First-principles data

With DFT (PBEsol), we obtain for Na4BaSr3As4 (P-43m, #215) a double refraction (n_e − n_o) of 0.000.
Calculations on tetragonal BaO2 (I4/mmm) with DFT (PBEsol) (remark: doubtful: two programs disagree under PBEsol) yield a double refraction (n_e − n_o) of 0.068.
With DFT (PBEsol), we obtain for HfSn2O6 (P-31m) (+2.4% uniaxial strain along [0001], other dimensions held) (remark: doubtful: two programs disagree under PBEsol) a double refraction (n_e − n_o) of -0.047.
Calculations on ordered Mg0.5Cd0.5O (R-3m, #166) with DFT (PBEsol) (remark: doubtful: two programs disagree under PBEsol) yield a double refraction (n_e − n_o) of 0.041.
With DFT (PBEsol), we obtain for MgCa2F6 (P-31m, #162) (remark: doubtful: two programs disagree under PBEsol) a double refraction (n_e − n_o) of -0.045.
Calculations on SnS2 (Fd-3m, #227) with DFT (PBEsol) yield a double refraction (n_e − n_o) of 0.000. When SnS2 (CdI2 type, P-3m1) is measured, the size of the birefringence is 0.69 (single crystal, at 690 nm).
With DFT (PBEsol), we obtain for ScCuS2 (R-3m, #166) (remark: doubtful: two programs disagree under PBEsol) a double refraction (n_e − n_o) of 0.140.
With DFT (r2SCAN), we obtain for Cd2Be2S3Se (R3m, #160) (remark: doubtful: two programs disagree under PBEsol) a double refraction (n_e − n_o) of 0.088.
With DFT (PBEsol), we obtain for antiperovskite K3OI a double refraction (n_e − n_o) of 0.000.
With DFT-LDA, we obtain for Be3HgTe4 (P-43m, #215) a double refraction (n_e − n_o) of 0.000.
With DFT (PBEsol), we obtain for CaSiTeO6 (P312, #149) a double refraction (n_e − n_o) of -0.187.
Calculations on RbHS (I4/m, #87) with DFT (r2SCAN) (remark: doubtful: two programs disagree under PBEsol) yield a double refraction (n_e − n_o) of -0.060.
Calculations on CaAlAsO (P6_3mc, #186) with DFT (PBEsol) (remark: doubtful: two programs disagree under PBEsol) yield a double refraction (n_e − n_o) of -0.442.
With HLE16, we obtain for half-Heusler HfCoBi a double refraction (n_e − n_o) of 0.000.
With DFT (PBEsol), we obtain for NaInO2 (P6_3/mmc, #194) (keeping the NaYO2 lattice) (remark: doubtful: two programs disagree under PBEsol) a double refraction (n_e − n_o) of -0.292.
Calculations on BaSrF4 (P4/mmm) (1 + 1 superlattice) with DFT (PBEsol) yield a double refraction (n_e − n_o) of 0.002.
With BLYP, we obtain for MgTiIrGa (F-43m) a double refraction (n_e − n_o) of 0.000.
With DFT-LDA, we obtain for zinc-blende ZnSe (F-43m) (at 0.5 GPa) a double refraction (n_e − n_o) of 0.000.
With DFT (r2SCAN), we obtain for TaNO (I4_1md, #109) (-0.75% (001) biaxial strain) (remark: doubtful: two programs disagree under PBEsol) a double refraction (n_e − n_o) of -0.052.
Calculations on Li2MgZnH6 (R3, #146) (pressurized to 12 GPa) with DFT (r2SCAN) (remark: doubtful: two programs disagree under PBEsol) yield a double refraction (n_e − n_o) of 0.027.
Calculations on spinel CdIn2O4 (Fd-3m, #227) with DFT-LDA yield a double refraction (n_e − n_o) of 0.000.
With DFT (PBEsol), we obtain for Ca3MgC4N8 (R-3m, #166) a double refraction (n_e − n_o) of 0.505.
With EV93, we obtain for TaPtAl (F-43m, #216) a double refraction (n_e − n_o) of 0.000.
Calculations on Be4CdS5 (I-4m2, #119) with DFT (PBEsol) yield a double refraction (n_e − n_o) of 0.058.
Calculations on NaO (P-6m2) with DFT (PBEsol) (remark: doubtful: two programs disagree under PBEsol) yield a double refraction (n_e − n_o) of 0.121.